Calculated properties

G0W0@ωB97X-D3(BJ)//ωB97X-D3(BJ) gives gaseous Al(CF3) (name: (trifluoromethyl)aluminium) a binding energy of the occupied level numbered 1 from the HOMO, degenerate sets counted once of 9.2 eV. HSE predicts that N at an interstitial site (N_i) in bixbyite In2O3 (total magnetic moment 0 μB for q = +3 and 1 μB for q = +2) (remark: from an extrapolated curve; such barriers missed their lab check, and real ones can be far lower) has an electron capture barrier Eb (classical, CCD, initial charge state q = +3) of 0.00 eV and a Marcus barrier for electron capture in charge state +3 of 0.00 eV. HISS gives N on O's site near the interface of amorphous HfO2 on amorphous InGaZn4O7 (0.8 Å into the amorphous InGaZn4O7 from interface 2, at a site bonded to 1 Hf + 1 In + 2 Zn) (remark: one site in one model; a metastable level in HSE06; the glass itself may hold the carrier; includes a wider rearrangement of the stack; not converged with the cell's size; the same calculation in HSE06 missed its lab check) an Et − Ev (+4/+3), a-InGaZn4O7 of 3.13 eV and an Et − Ev (+2/+1), a-InGaZn4O7 of 2.94 eV. HSE06 on r²SCAN geometries predicts that an O atom (neighbours Ga at 1.81 Å (which has 4 O), Ga at 1.82 Å (3 O); 3.04 Å from the defect) at an O vacancy with one H 3.6 Å away (charge 0; as H on metal; the missing O was bonded to 1 Ga and 3 Zn; the metals nearest to the vacant site are Zn at 1.4 Å, Ga at 1.8 Å, Ga at 3.2 Å, Zn at 3.4 Å and Ga at 3.6 Å) in amorphous InGaZnO_x (In/Ga/Zn molar ratio 1/3/2) (remark: not checked against measurements; a learned potential made the glass; this form is never the stable one in HSE06) has a ¹⁷O isotropic hfcc of -11.7 MHz, a principal ¹⁷O hyperfine coupling constant of smallest magnitude of -1.5 MHz, an oxygen-17 principal hyperfine parameter A of intermediate magnitude of -2.0 MHz and a largest-magnitude ¹⁷O A-tensor principal component of -31.8 MHz.